[rMS-RPBEl] hexagonal magnesium silicide Mg9Si5 (P6_3/m, hexagonal), In incorporated on the Si sublattice (In_Si) (site 3 of 3), substitution level 1/10: density of states within about 0.4 eV of the Fermi energy = 0.166 states/eV per atom
[SCAN+rVV10] NiAu2CuSn2 (Immm), (100) surface, 7.9 Å film: calculated VBM–CBM gap = 0.00 eV
[PBEsol] tetragonal Ca2Ag3Ga4Al intermetallic (P-4m2, tetragonal), neutral O interstitial (O_i), 30 atoms per supercell: density of states within about 0.4 eV of the Fermi energy = 0.408 states/eV per atom
[HSE06] tetragonal ZrAgAl intermetallic (I4mm, tetragonal), (100) surface plane, d_slab = 10.6 Å: density of states within about 0.2 eV of the Fermi energy = 0.551 states/eV per atom